First-principles data

RPBE//rev-vdW-DF2 predicts that the reaction Rh(C2H4)2(acac)(g) + 13/2 H2(g) → Rh(s) + 2 CO(g) + 7 CH4(g) (acac: acetylacetonate) (remark: this method missed its lab check, putting depositions too far uphill) has an electronic reaction energy of -5.83 eV, a reaction free energy with each gas at 1 bar (200 °C) of -6.69 eV, a reaction free energy with each gas at 1 bar (300 °C) of -7.01 eV and a reaction free energy with each gas at 1 bar (400 °C) of -7.30 eV. rev-vdW-DF2 gives the reaction Co(CH2CHCH2)(CO)3(g) + 2 SiH3CH3(g) → CoSi2(s) + 5/2 C2H4(g) + 3 CO(g) + 7/2 H2(g) (remark: this method missed its lab check, putting depositions too far uphill) an electronic reaction energy of 2.81 eV, a reaction free energy with each gas at 1 bar (200 °C) of -1.23 eV, a reaction free energy with each gas at 1 bar (300 °C) of -1.97 eV and a reaction free energy with each gas at 1 bar (400 °C) of -2.72 eV. r2SCAN+rVV10//rev-vdW-DF2 predicts that the reaction Pt(CH3)3Cp(g) → Pt(s) + 9/2 C(s) + 7/2 CH4(g) (remark: this method missed its lab check, putting depositions too far uphill) has an electronic reaction energy of -5.05 eV, a reaction free energy with each gas at 1 bar (200 °C) of -6.37 eV, a reaction free energy with each gas at 1 bar (300 °C) of -6.62 eV and a reaction free energy with each gas at 1 bar (400 °C) of -6.85 eV. r2SCAN+rVV10//rev-vdW-DF2 gives the reaction 3 HfF4(g) + 4 NH3(g) → Hf3N4(s) + 12 HF(g) (remark: this method missed its lab check, putting depositions too far uphill) an electronic reaction energy of 10.65 eV, a reaction free energy with each gas at 1 bar (200 °C) of 7.76 eV, a reaction free energy with each gas at 1 bar (300 °C) of 7.24 eV and a reaction free energy with each gas at 1 bar (400 °C) of 6.70 eV.